{"formula": "Gd-doped wurtzite Al0.83Sc0.17N with Gd on 12.5% of cation sites", "case": "stress-free, one quasi-random Al34Sc8Gd6N48 cell", "xc": "r2SCAN+rVV10", "mean Born effective charge of N (perpendicular to c) [e]": -2.76, "mean Born effective charge of N (along c) [e]": -2.93}
{"formula": "Os", "sg": "#194", "case": "palladium on an osmium site at an I2-type (0001) stacking fault", "xc": "PBEsol on r2SCAN geometries", "remark": "not checked against measurements; the reference site may not be converged", "segregation energy (on the site nearest the fault plane, negative if bound) [eV]": -0.473}
{"formula": "bare RuAl (110) substrate", "case": "surface Al atom (bonded to 6 Ru and 4 Al, and to Ta of the adsorbate; 0.1 Å below the adsorbate-free surface's top heavy atom; one of 2 alike) beside intact adsorbed Ta(NMe2)5, coverage 1.00 per nm²", "xc": "r2SCAN on r2SCAN+rVV10 geometries", "remark": "at best metastable, as a reacted form is lower", "Bader charge of Al (ground state) [e]": 1.76, "Bader charge of Al (with the core hole, counting its charge) [e]": 0.31}
{"formula": "wet-etch step in which OH⁻(aq) breaks the Si-Si bond of SiH(GeH3)(SiH3)-SiH3 (cluster model of SiGe)", "case": "3 further explicit waters, etchant at 1 mol/L, associative path", "xc": "LC-ωPBE-D3(BJ)/SMD//B3LYP-D4", "remark": "this method missed its lab check", "Gibbs energy barrier at 25 °C (largest rise from the reactants or any minimum reached first) [kJ/mol]": 81.0, "log10 of the Eyring rate per bond in s⁻¹ (25 °C, 1 mol/L of etchant)": -1.4}
{"formula": "bare anatase TiO2(101)", "case": "ordered monolayer of the sulfonic acid C18H38O3S (R-SO3H → RSO3* + H*, R = octadecyl, H* on a surface anion), 5.17 molecules per nm², 2 per cell", "xc": "rev-vdW-DF2", "remark": "this kind of calculation missed its lab check; such tilts were far too large", "mean tilt of the tails from the surface normal [degrees]": 26}
{"formula": "single Ru adatom on Cu(100) with Al in a quarter of its top layer", "xc": "r2SCAN+rVV10", "remark": "the added element's arrangement is assumed", "distance to the nearest Al atom (at the easiest hop's saddle) [Å]": 2.34, "height above the clean surface's outermost atom (at the easiest hop's saddle) [Å]": 1.75, "Bader charge (at the easiest hop's saddle) [e]": -0.52, "magnitude of its Hirshfeld spin moment (at the easiest hop's saddle) [μB]": 2.10}
{"formula": "RuAl(110)/FE-ZrO2(001) (Pca2_1)/RuAl(110) junction at zero bias (short circuit)", "case": "8 cation planes thick, CsCl-type RuAl strained to fit the film, abrupt single-domain model, polarization counted from cubic fluorite, planes counted from the interface that the polarization points away from", "xc": "r2SCAN+rVV10", "remark": "not checked against measurements", "out-of-plane polar cation-anion offset in cation plane 2 [Å]": 0.30, "out-of-plane polar cation-anion offset in cation plane 3 [Å]": 0.31, "out-of-plane polar cation-anion offset in cation plane 4 [Å]": 0.31, "out-of-plane polar cation-anion offset in cation plane 5 [Å]": 0.31, "out-of-plane polar cation-anion offset in cation plane 6 [Å]": 0.32, "out-of-plane polar cation-anion offset in cation plane 7 [Å]": 0.33}
{"formula": "I2* → 2 I* on Si-terminated tetragonal WSi2(112)", "xc": "RPBE//rev-vdW-DF2", "remark": "the saddle is mainly another motion than the bond's breaking", "activation barrier from the adsorbed reactant [eV]": 0.07, "energy of the transition state relative to the gas-phase reactant [eV]": -0.70}
{"formula": "amorphous Al2O3 on amorphous SiO2", "case": "added F atom (bonded to 2 Al at 1.74 to 1.80 Å with an angle of 105°; 1.1 Å into the amorphous Al2O3 from the interface) at an O vacancy with added F (charge -1; 1.1 Å into the amorphous Al2O3 from the interface) in a stack", "xc": "r2SCAN ΔSCF on HSE06 geometries", "remark": "atoms' shifts narrowly missed their lab check; one small model of the interface; atoms move off their sites", "core-level F 1s binding energy (from the valence band maximum of amorphous Al2O3, calibrated to one measured line) [eV]": 683.90}
{"formula": "elementary step SiH2Cl2* → SiHCl2* + H* on the Si-terminated (210) surface of HfSi (cell with b < c < a)", "xc": "harmonic transition-state theory on RPBE//rev-vdW-DF2", "remark": "it probably has a faster way to split", "log10 of the forward rate constant in s⁻¹ (200 °C)": 11.2, "log10 of the forward rate constant in s⁻¹ (300 °C)": 11.6, "log10 of the forward rate constant in s⁻¹ (400 °C)": 11.8, "log10 of the backward rate constant in s⁻¹ (300 °C, per site at unit coverages)": 9.9, "log10 of the reaction probability per collision from the gas (300 °C)": -0.3}
{"formula": "amorphous Zn2SiO4", "case": "reaction Si-O + H2O → Si-OH + H-O of one molecule with one Si-O bond, at one 1.65 Å bond picked as typical, with the attacked Si bonded to 4 O, and the leaving O to 1 Si and 2 Zn at angles of 117° and 134° to the bond", "xc": "transition-state theory on r2SCAN+rVV10", "remark": "not checked against measurements; a learned potential made the glass; other bonds change too; may be several orders of magnitude too high; the search is unsure in glasses with a metal; the highest of 2 saddles; includes the molecule's move from another atom, where it may react more easily; rough, as the saddle's unstable mode wasn't resolved; no tunnelling or back reaction", "log10 of the rate constant in s⁻¹ (once the molecule is beside the bond, 25 °C)": -23.7}
{"formula": "Si-doped, O-deficient polar orthorhombic Pca2_1 ZrO2 with Si on 3.12% of cation sites and uncompensated vacancies on 3.12% of O sites", "case": "stress-free, one quasi-random Zr31SiO62 cell, uniform polarization reversal through the tetragonal structure", "xc": "GGA-PBEsol", "remark": "not checked against measurements", "switching barrier [meV per formula unit]": 30.5, "energy of the reversed state relative to the start, with the dopants left in place [meV per formula unit]": 16.0, "spontaneous polarization (half the charge switched along c) [μC/cm²]": 51.1}
{"formula": "bare W(110)", "case": "reaction AlMe2(OiPr) → AlMe(OiPr)* + Me* (AlMe2(OiPr) = isopropoxodimethylaluminium) at a full inhibitor layer of bis(dimethylamino)dimethylsilane (bound by SiMe2(NMe2)2 → SiC4H12N* + C2H6N*; 1.3 per nm²), 1.48 nm² cell, gas at 10 Pa", "xc": "transition-state theory on optB88-vdW//r2SCAN+rVV10", "remark": "not checked against measurements; from a constrained structure, not a true saddle; the inhibitors move aside, over an unknown barrier; the top may be a constrained point on the way into the layer; with estimated vibrations", "log10 of the rate constant of the reaction from the adsorbed state in s⁻¹ (250 °C)": -6.1}
{"formula": "Pd2Al3", "sg": "#164", "case": "Pd_i defect", "xc": "r2SCAN + dilute-defect thermodynamics", "remark": "not checked against measurements", "effective formation energy at low temperature (stoichiometric crystal) [eV]": 0.66}
{"formula": "F adatom on fcc Al(111), one per surface cell", "case": "111 Å² surface cell", "xc": "LAK + Boltzmann transport", "remark": "the same calculation in r2SCAN missed its lab check", "diffuseness 1 - p of electron scattering (share of drift momentum lost, 0 if specular)": 0.498, "added resistivity times thickness per surface of a thick film [μΩ cm nm]": 4.81, "diffuse-scattering cross-section per defect [Å²]": 2.3, "rise in resistivity times thickness over the clean surface's, scaled to one defect per nm² [μΩ cm nm]": 0.22}
{"formula": "amorphous ternary oxide containing indium and gallium in a mole ratio of 1 to 1", "case": "O atom (bonded to 2 In and 2 Ga; 2.78 Å from the defect) at an O vacancy holding one H (charge +1; as H on metal; the missing O was bonded to 3 In and 1 Ga; nearest metals Ga at 1.8 Å, In at 2.3 Å, In at 2.4 Å, Ga at 3.2 Å and In at 3.3 Å)", "xc": "r2SCAN meta-GGA", "remark": "such values missed their lab check; a learned potential made the glass; the sign means little, as η is near 1", "quadrupole coupling C_Q of ¹⁷O [MHz]": 2.40, "field-gradient asymmetry η": 0.96}